Simulation summary

r²SCAN gives Na2Pb2O3 in C2/c a m*_DOS,e of 1.44 mₑ, a m*e along the lightest axis of 0.42 mₑ, a maximum directional electron effective mass of 2.67 mₑ, an energy separation to the next conduction band at the CBM of 0.79 eV, a m*_DOS,h of 5.83 mₑ and a hole effective mass in the lightest direction of 2.38 mₑ.
r²SCAN+rVV10 gives AgBiK2 in No. 63 a m*_DOS,e of 0.24 mₑ, a m*e along the lightest axis of 0.21 mₑ, a maximum directional electron effective mass of 0.36 mₑ, an energy separation to the next conduction band at the CBM of 0.18 eV, a m*_DOS,h of 1.97 mₑ and a hole effective mass in the lightest direction of 1.68 mₑ.
r²SCAN+rVV10 gives KSbZn in No. 194 a m*_DOS,e of 0.19 mₑ, a m*e along the lightest axis of 0.07 mₑ, a maximum directional electron effective mass of 1.19 mₑ, an energy separation to the next conduction band at the CBM of 0.04 eV, a m*_DOS,h of 0.88 mₑ and a hole effective mass in the lightest direction of 0.23 mₑ.
r²SCAN predicts that O9Ti4Tl2 in No. 12 has a m*_DOS,e of 5.32 mₑ, a m*e along the lightest axis of 0.98 mₑ, an energy separation to the next conduction band at the CBM of 0.12 eV, a m*_DOS,h of 5.67 mₑ, a hole effective mass in the lightest direction of 1.56 mₑ and an effective hole mass mh* along the direction of largest mass of 35.86 mₑ.
r²SCAN predicts that Hf2Li10MoN8 in No. 4 has a m*_DOS,e of 3.65 mₑ, a m*e along the lightest axis of 1.70 mₑ, a maximum directional electron effective mass of 15.23 mₑ, an energy separation to the next conduction band at the CBM of 0.17 eV, a m*_DOS,h of 2.06 mₑ and a hole effective mass in the lightest direction of 0.47 mₑ.
r²SCAN predicts that demicheleite-(I) (BiIS) has a m*_DOS,e of 1.15 mₑ, an electron effective mass along the lightest direction (r2SCAN) of 0.25 mₑ, a maximum directional electron effective mass of 1.22 mₑ, an energy separation to the next conduction band at the CBM of 0.12 eV, a m*_DOS,h of 3.47 mₑ and a hole effective mass in the lightest direction of 0.76 mₑ.
r²SCAN+rVV10 gives NaGeH(OH) in R-3m a m*_DOS,e of 0.31 mₑ, a m*e along the lightest axis of 0.07 mₑ, a maximum directional electron effective mass of 17.72 mₑ, an energy separation to the next conduction band at the CBM of 2.55 eV, a m*_DOS,h of 1.74 mₑ and a hole effective mass in the lightest direction of 0.28 mₑ.
r²SCAN+D4 gives ArAs2 in P63/mmc a m*_DOS,e of 2.10 mₑ, a minimum interband spacing to the next-higher band over near-edge electron states of 0.00 eV, a m*e along the lightest axis of 0.23 mₑ, a maximum directional electron effective mass of 4.47 mₑ, an energy separation to the next conduction band at the CBM of 0.08 eV and a m*_DOS,h of 2.03 mₑ.